DFT results

monoclinic hafnium oxide, Sn$_{Hf}$-F$_{O}$ associate, charge 0, spin 1/2, on the O site with 3 Hf at a mean 2.08 Å, about C1 symmetry, nucleus: Hf with 7 O at 2.01 to 2.29 Å, 3.84 Å from the atom with the most spin
functional: HSE06 hybrid DFT
remark: this charge is never the stable one; the isotropic part lacks core polarization
isotropic component of the ¹⁷⁷Hf hyperfine tensor: 7.19 MHz
¹⁷⁷Hf anisotropic hyperfine parameter b (A∥ = a + 2b): 0.54 MHz

(101) surface of α-cristobalite SiO$_{2}$ with 4.9 Q³ silanols per nm², reaction Zr-O-H* + GaMe3 → Zr-O-GaMe2* + CH4 (next cycle's ligand exchange; following O-H* + ZrCl4 → O-ZrCl3* + HCl and then O-ZrCl3* + H2O → O-ZrCl2(OH)* + HCl and then O-ZrCl2(OH)* + H2O → O-ZrCl(OH)2* + HCl and then O-ZrCl(OH)2* + H2O → O-Zr(OH)3* + HCl; the grafted Zr is bonded to one O and one OH of the surface), calculated in a cell of 1.63 square nanometers
functional: r²SCAN+rVV10
ε$_{HOMO}$ of the product slab relative to the vacuum level after removal of any volatile product: -6.70 eV
slab ε$_{LUMO}$ referenced to the vacuum level (after the step, any evolved gas removed): -1.62 eV
outward dipole of the supercell after the reaction and removal of any gaseous by-product, minus that of the pre-reaction surface: -0.27 e Å